Simulation summary

Within r²SCAN, an O atom (neighbours Ga at 1.87 Å (which has 4 O), Zn at 2.01 Å (4 O), In at 2.14 Å (5 O), In at 2.43 Å (5 O)) in amorphous InGaZnO4 of low density (5.53 g/cm³) (defect-free, quenched sample 4) (remark: not checked against measurements; a learned potential made the glass) is found to have an initial-state O 1s binding-energy shift (relative to its element's mean in the defect-free film) of 0.95 eV.
Within r²SCAN, S at the asymmetric 52.2° grain boundary (3 -4 0)/(2 -11 10) (Σ75) in fcc Cu (lowest arrangement found, 4.17 solute atoms per nm²) (remark: the solute changed the boundary's structure; a lower structure may exist) is found to have a shortest S-Cu distance of 2.21 Å, a mean Bader charge of the S solute atoms of -0.77 e and a mean Voronoi volume of the S solute atoms of 13.6 Å³.
Within r2SCAN+rVV10, wurtzite AlN co-doped with Ca (12.5% of cation sites) and Si (12.5% of cation sites) (cell relaxed to zero stress, single Al36Ca6Si6N48 SQS, all units switched together via the layered hexagonal phase) is found to have a mean travel of the anions relative to the cations of 1.182 Å and an effective charge of an anion over its travel of -3.00 e.
Within ωB97M-V//PBE0-D3(BJ), the gas-phase reaction SiMe3(NiPr2) → SiMe3(NHiPr) + propene (remark: not checked against measurements) is found to have a reaction enthalpy at 298 K of 55.0 kJ/mol, a Gibbs energy of reaction at 298 K and 1 bar of -5 kJ/mol, a Gibbs energy of reaction at 500 K and 1 bar of -46 kJ/mol and a Gibbs energy of reaction at 700 K and 1 bar of -86 kJ/mol.